DFT results

| crystal | space group | system | theory | remark | result |
|---|---|---|---|---|---|
| Ni2AuGa | Pmma | (001) surface, 12.3 Å film | PBEsol | - | N(E) within ~0.2 eV of EF 0.513 states/eV per atom |
| cubic TlEr | Pm-3m | - | HSE06 | - | N(E) within ~0.2 eV of EF 0.490 states/eV per atom; spin polarization near the Fermi level -1.41 %; max. atomic spin moment ms 3.131 Bohr magnetons |
| Mo4Zr | - | (100)-cut slab, ~7 Å thick ({210} of the parent cubic lattice), outermost Mo replaced by W | vdW-DF2 | - | N(E) within ~0.2 eV of EF 0.917 states/eV per atom |
| (10-10)-oriented trigonal In2Sc3Mg surface | P-3m1 | 12.9 Å thick | r2SCAN+D3(BJ) | - | N(E) within ~0.2 eV of EF 0.876 states/eV per atom |
| (001)-oriented orthorhombic RuTa11 surface | Immm | 6.9 Å thick | PBEsol | - | N(E) within ~0.2 eV of EF 1.212 states/eV per atom |
| Ta2MoPd | P4/mmm | (110) surface, 4.6 Å film | HSE06 | - | N(E) within ~0.2 eV of EF 0.782 states/eV per atom |
| PdPt8 | - | (110)-cut slab, approx. thickness: 12 Å, orientation: {100} (parent cubic basis) | r2SCAN | - | N(E) within ~0.2 eV of EF 1.754 states/eV per atom |
| monoclinic VTi2C2 | C2/m | - | BEEF-vdW | - | N(E) within ~0.2 eV of EF 0.625 states/eV per atom |
| (11-20)-oriented rhombohedral Zn2AgBa surface | R3m | 11.2 Å thick | MGGAC | - | N(E) within ~0.2 eV of EF 0.670 states/eV per atom |
| ThCo2P2 | P4/nmm | (100) surface, 8.0 Å film | LDA | - | N(E) within ~0.2 eV of EF 0.751 states/eV per atom; max. atomic spin moment ms 0.000 Bohr magnetons |
| CoMo4Ta5 | - | (110)-cut slab, roughly 9 angstroms thick | HSE06 | - | N(E) within ~0.2 eV of EF 0.614 states/eV per atom |
| (010)-oriented orthorhombic Al2GaCuIr2Ti3 surface | Amm2 | 6.2 Å thick | vdW-DF-C09 | - | N(E) within ~0.2 eV of EF 0.762 states/eV per atom |
| (100)-oriented orthorhombic Ni5Ta surface | Cmmm | 9.0 Å thick | PBEsol | - | N(E) within ~0.2 eV of EF 0.896 states/eV per atom |
| monoclinic Si3CSn2 | Cm | - | optB88-vdW | - | N(E) within ~0.2 eV of EF 0.048 states/eV per atom |
| hexagonal Mn | P63/mmc | - | vdW-DF2 | - | N(E) within ~0.2 eV of EF 1.202 states/eV per atom; mean magnitude of the group velocity on the Fermi surface 3.039 10⁵ m/s |
| (101)-oriented tetragonal AlPd2Y2 surface | P4/mbm | 11.7 Å thick | HSE06 | - | N(E) within ~0.2 eV of EF 0.504 states/eV per atom |
| (100)-oriented orthorhombic ZnTiZr4 surface | Cmmm | 10.8 Å thick | r2SCAN+SOC | - | N(E) within ~0.2 eV of EF 1.410 states/eV per atom |
| (100)-oriented tetragonal Ni2PtRu surface | I-4m2 | 5.4 Å thick | HSE06 | - | N(E) within ~0.2 eV of EF 0.799 states/eV per atom |
| (11-20)-oriented hexagonal CuYP surface | P-6m2 | 9.7 Å thick | PBEsol | - | N(E) within ~0.2 eV of EF 0.588 states/eV per atom |
| TiFePt2 | I4/mmm | - | r2SCAN | - | N(E) within ~0.2 eV of EF 0.509 states/eV per atom; mean magnitude of the group velocity on the Fermi surface 4.697 10⁵ m/s; spin polarization near the Fermi level -21.05 %; max. atomic spin moment ms 3.048 Bohr magnetons |
| (10-10)-oriented hexagonal GaPdSc surface | P-62m | 6.3 Å thick | TASK | - | N(E) within ~0.2 eV of EF 0.619 states/eV per atom |
| HfTi2C | Cmmm | (100) surface, 4.6 Å film | HSE06 | - | N(E) within ~0.2 eV of EF 0.782 states/eV per atom |
| Hf3Zr2N4 | C2/m | (110) surface, 12.1 Å film | TM | - | N(E) within ~0.2 eV of EF 0.511 states/eV per atom |
| rock-salt ThC | Fm-3m | (001) surface, 13.2 Å film | rMS-RPBEl | - | N(E) within ~0.2 eV of EF 0.368 states/eV per atom |
| monoclinic W2P3 | C2/m | - | r2SCAN | - | N(E) within ~0.2 eV of EF 0.302 states/eV per atom |
| Pt2Nb3Ti4 | - | (10-10)-cut slab, ca. 8 Å thick, in the ordered crystal's own setting, outermost Pt sites occupied by Au | PBEsol | - | N(E) within ~0.2 eV of EF 1.124 states/eV per atom |
| tetragonal InAg2Sr2 | P4/mbm | - | LDA | - | N(E) within ~0.2 eV of EF 0.573 states/eV per atom |
| (110)-oriented monoclinic Mo2Nb2CN3 surface | P2/m | 10.2 Å thick | PBEsol | - | N(E) within ~0.2 eV of EF 0.549 states/eV per atom |
| (100)-oriented tetragonal Zn2SrGeSi surface | I4mm | 8.7 Å thick | PBEsol | doubtful | N(E) within ~0.2 eV of EF 0.324 states/eV per atom |
| Au3Lu | - | (100)-cut slab, thickness ~7 Å, Ag replacing the outermost Au atoms | MVS | - | N(E) within ~0.2 eV of EF 0.365 states/eV per atom |
| (110)-oriented cubic InCu2Mg surface | Fm-3m | 8.9 Å thick | HSE06 | doubtful | N(E) within ~0.2 eV of EF 0.261 states/eV per atom |
| (001)-oriented orthorhombic NiCaSi2 surface | Cmcm | 5.8 Å thick | r2SCAN | doubtful | N(E) within ~0.2 eV of EF 0.603 states/eV per atom |